DFT results

* Sr3PbNiO6 (space group #167), at 300 K: r²SCAN+U ω at 50% κ_ph accumulation 52 cm⁻¹, ω at 90% κ_ph accumulation 161 cm⁻¹
* NiFeSe4 (space group #14), at 600 K: DFT (r2SCAN) ω at 50% κ_ph accumulation 91 cm⁻¹, ω at 90% κ_ph accumulation 161 cm⁻¹
* eskolaite (chromium(III) oxide), at 300 K: r²SCAN+U Λ_median of heat-carrying phonons 120 nm, median phonon group velocity (heat-carrying modes) 4.4 km/s, median lifetime of the phonons responsible for heat conduction 25 ps
* BaPdSi (space group #198), hole carriers: HSE06 + SOC absolute Seebeck coefficient S(T = 900 K) at doping level N = 1e+18 cm⁻³ 22 μV/K, absolute Seebeck coefficient S(T = 900 K) at doping level N = 1e+19 cm⁻³ 22 μV/K, absolute Seebeck coefficient S(T = 900 K) at doping level N = 1e+20 cm⁻³ 23 μV/K, absolute Seebeck coefficient S(T = 900 K) at doping level N = 1e+21 cm⁻³ 26 μV/K
* SrNiSn3 (space group #107): DFT (r2SCAN) mean force-constant self-term for Sr 51 N/m, mean force-constant self-term for Ni 112 N/m, mean force-constant self-term for Sn 94 N/m
* LaMg2Ni9 (space group #166): DFT (r2SCAN) phonon free energy at 50 K 34 meV/atom, phonon free energy at 100 K 31 meV/atom, phonon free energy at 200 K 15 meV/atom, phonon free energy at 298 K -11 meV/atom, phonon free energy at 600 K -136 meV/atom, phonon free energy at 1000 K -359 meV/atom
* KCdB3O6 (space group #15): DFT (r2SCAN) frequency of the strongest IR mode 1370 cm⁻¹, integrated intensity of the strongest infrared absorption band 1831 km/mol, sum of IR intensities 8039 km/mol, highest polar LO phonon frequency 1540 cm⁻¹
* Ag2CdGeS4 (space group I-42m), at 300 K: DFT (r2SCAN) percentage ratio of third-order to harmonic forces under classical thermal sampling 22, % of heat-carrying phonon scattering from 4ph processes 35, percentage of lattice thermal conductivity from wave-like tunnelling 22
* Ca2Cu3O5 (space group Cmmm): DFT (r2SCAN) rms atomic displacement of calcium per Cartesian direction at 298 K 0.082 Å, rms atomic displacement of copper per Cartesian direction at 298 K 0.076 Å, rms atomic displacement of oxygen per Cartesian direction at 298 K 0.092 Å
* YAuAl (space group #62): DFT (r2SCAN) mean phonon frequency ⟨ω⟩ for Y atoms 129 cm⁻¹, mean phonon frequency ⟨ω⟩ for Au atoms 86 cm⁻¹, mean phonon frequency ⟨ω⟩ for Al atoms 248 cm⁻¹
* Na2SrMgBi2 (space group Pmc21), at 300 K: r²SCAN+rVV10 intragrain lattice thermal conductivity along a for a grain size of 100 nm 0.82 W/(m·K), b-axis lattice thermal conductivity of a single 100 nm grain 0.43 W/(m·K), intragrain lattice thermal conductivity along c for a grain size of 100 nm 0.68 W/(m·K)
* Fe2Al5 (space group #194): DFT (r2SCAN) (remark: has imaginary modes; without LO-TO splitting) highest Γ-point phonon frequency 434 cm⁻¹
* ZnGaAlSe4 (space group #82), hole carriers: r²SCAN + SOC max. power factor/τ (T = 300 K) 11 ×10¹⁰ W/(m K² s), max. power factor/τ (T = 600 K) 35 ×10¹⁰ W/(m K² s), max. power factor/τ (T = 900 K) 56 ×10¹⁰ W/(m K² s)
* Sr3Ga2P4 (space group #58), mobile electrons: r²SCAN + SOC (remark: The undoped crystal's own electrons and holes change the coefficient by 10 μV/K or more up to 10¹⁸ per cm³ at 900 K, and the second set's often at heavier doping and lower temperature too. Those values hang on the gap, and on giving electrons and holes the same relaxation time. r2SCAN usually makes a gap too narrow. HSE06 gives these bands a gap of 1.20 eV) absolute Seebeck coefficient S(T = 300 K) at doping level N = 1e+18 cm⁻³ -490 μV/K, absolute Seebeck coefficient S(T = 300 K) at doping level N = 1e+19 cm⁻³ -295 μV/K, absolute Seebeck coefficient S(T = 300 K) at doping level N = 1e+20 cm⁻³ -120 μV/K, absolute Seebeck coefficient S(T = 300 K) at doping level N = 1e+21 cm⁻³ -16 μV/K
* Cu2PO4 (space group #2): DFT (r2SCAN) minimum phosphorus–oxygen bond distance d_min 1.51 Å, minimum copper–oxygen bond distance d_min 1.85 Å
* K4PdP2S8 (space group #2): r²SCAN+rVV10 (remark: without LO-TO splitting) highest Γ-point phonon frequency 599 cm⁻¹